{"formula": "tetragonal Sr₂MnS₂F₂", "sg": "P4̄m2", "case": "In-on-Mn substitution, 1-in-4 replacement", "xc": "optB88-vdW", "remark": "doubtful: the moment doesn't fit the electron count, so bands are partly filled on this k-mesh", "net magnetic moment of the simulation cell (spin only) [μ_B]": 4.24, "largest single-site spin moment (m_max) [μ_B]": 4.125}
{"formula": "orthorhombic ordered BaSe₀.₂₅Te₀.₇₅", "sg": "Cmmm", "case": "neutral Ba vacancy (next to 2 Se and 4 Te), cell size N_atoms = 32", "xc": "DFT-LDA", "remark": "doubtful: the moment doesn't fit the electron count, so bands are partly filled on this k-mesh", "net magnetic moment of the simulation cell (spin only) [μ_B]": 1.145, "largest single-site spin moment (m_max) [μ_B]": 0.150}
{"formula": "triclinic ordered Ga₀.₂₅Al₀.₇₅N", "sg": "P1̄", "case": "neutral Al vacancy (site 2 of 3), cell size N_atoms = 32", "xc": "DFT (PBEsol)", "remark": "doubtful: it relaxed to a cell whose proportions differ from the given one's by over 8%", "net magnetic moment of the simulation cell (spin only) [μ_B]": 1.214, "largest single-site spin moment (m_max) [μ_B]": 0.127}
{"formula": "petedunnite (CaZnSi₂O₆)", "case": "B-on-Si substitution, 1-in-8 replacement", "xc": "DFT (PBEsol)", "net magnetic moment of the simulation cell (spin only) [μ_B]": 1, "largest single-site spin moment (m_max) [μ_B]": 0.338}
{"formula": "rhombohedral Na₂Li₂SrP₂", "sg": "R3̄m", "case": "Ni-on-Li substitution, 1-in-14 replacement", "xc": "TASK", "net magnetic moment of the simulation cell (spin only) [μ_B]": 0.993, "largest single-site spin moment (m_max) [μ_B]": 0.766}
{"formula": "monoclinic ordered YSc₂.₅Al₀.₅N₄", "sg": "C2/m", "case": "C-on-N substitution (next to 4 Sc and 2 Y), 1-in-16 replacement", "xc": "r²SCAN+D3(BJ)", "net magnetic moment of the simulation cell (spin only) [μ_B]": 1, "largest single-site spin moment (m_max) [μ_B]": 0.486}
{"formula": "rhombohedral Sr₂SnI₆", "sg": "R3̄m", "case": "In-on-Sn substitution, 1-in-4 replacement", "xc": "HSE06+D3(BJ)", "remark": "doubtful", "net magnetic moment of the simulation cell (spin only) [μ_B]": 1}
{"formula": "triclinic Tl₂GeSe₃", "sg": "P1̄", "case": "vanadium-on-Ge substitution, 1-in-6 replacement", "xc": "optPBE-vdW", "net magnetic moment of the simulation cell (spin only) [μ_B]": 0.999, "largest single-site spin moment (m_max) [μ_B]": 0.924}
{"formula": "monoclinic HfSn₃S₆Se₂", "sg": "C2/m", "case": "As-on-S substitution (next to 3 Sn), 1-in-12 replacement", "xc": "r²SCAN+D3(BJ)-ATM", "net magnetic moment of the simulation cell (spin only) [μ_B]": 1, "largest single-site spin moment (m_max) [μ_B]": 0.368}
{"formula": "trigonal ordered Cd₀.₅Zn₀.₅S₀.₂₅Se₀.₇₅", "sg": "P3m1", "case": "Bi-on-Se substitution (next to 4 Zn), 1-in-12 replacement", "xc": "DFT (PBEsol)", "remark": "doubtful: the moment doesn't fit the electron count, so bands are partly filled on this k-mesh", "net magnetic moment of the simulation cell (spin only) [μ_B]": 0.556, "largest single-site spin moment (m_max) [μ_B]": 0.123}
{"formula": "cubic Mg₂SiO₄", "sg": "Fd3̄m", "case": "Sb-on-Mg substitution, 1-in-16 replacement", "xc": "DFT (PBEsol)", "net magnetic moment of the simulation cell (spin only) [μ_B]": 1, "largest single-site spin moment (m_max) [μ_B]": 0.181}
{"formula": "hexagonal CrSi₂", "case": "Cd-on-Si substitution, 16.7% Cd doping", "xc": "DFT (r2SCAN)", "net magnetic moment of the simulation cell (spin only) [μ_B]": 2, "largest single-site spin moment (m_max) [μ_B]": 1.789}
{"formula": "orthorhombic CsSc₂F₇", "sg": "Cmmm", "case": "neutral F self-interstitial, cell size N_atoms = 30", "xc": "DFT (PBEsol)", "net magnetic moment of the simulation cell (spin only) [μ_B]": 1, "largest single-site spin moment (m_max) [μ_B]": 0.474}
{"formula": "orthorhombic LuAlO₃", "sg": "Imma", "case": "neutral Li at an interstitial site, cell size N_atoms = 40", "xc": "DFT (PBEsol)", "net magnetic moment of the simulation cell (spin only) [μ_B]": 0.982, "largest single-site spin moment (m_max) [μ_B]": 0.100}
{"formula": "Na5InS4", "sg": "P21/m", "case": "Zn substituting for In, 1 in 4", "xc": "TM", "net magnetic moment of the simulation cell (spin only) [μ_B]": 0.995, "largest single-site spin moment (m_max) [μ_B]": 0.205}
{"formula": "tetragonal BaAg₂F₈", "sg": "I422", "case": "Zn-on-Ag substitution, 1-in-6 replacement", "xc": "LDA+U", "net magnetic moment of the simulation cell (spin only) [μ_B]": 1, "largest single-site spin moment (m_max) [μ_B]": 0.234}